## 3C-gallium monophosphide, cadmium at the gallium position paired with magnesium at the gallium position, charge -1, spin 1/2, about Cs symmetry, nucleus: P with 4 Ga at 2.35 to 2.37 Å, 3.75 Å from the atom with the most spin, mean of 2 alike
HSE results
remark: the isotropic part lacks core polarization
isotropic component of the phosphorus-31 hyperfine tensor: 9.67 MHz
b(³¹P) (A∥ = a + 2b): 9.38 MHz

## zinc-blende indium monophosphide (space group F4̄3m), iron at the indium position, charge -1, spin 2, about D2d symmetry, nucleus: P with 1 Fe at 2.43 Å and 3 In at 2.54 to 2.55 Å, 2.43 Å from the atom with the most spin, mean of 4 alike
PBEsol on HSE06 geometries results
remark: a mean over unlike nuclei or directions; another electronic state than HSE06's; the isotropic part lacks core polarization; in a test radical the isotropic part was over 25% off the all-electron value
isotropic component of the phosphorus-31 hyperfine tensor: 30.2 MHz
b(³¹P) (A∥ = a + 2b): 3.00 MHz